Computed values

When N(CH3)3(a) → CH3N(CH2)CH3(a) + H(a) on the Ru(0001) facet is calculated with optB88-vdW//rev-vdW-DF2 (remark: the same calculation in rev-vdW-DF2 missed its lab check), the activation energy from the adsorbed reactant is 0.75 eV and the ETS − E(gas-phase reactant) is -0.61 eV.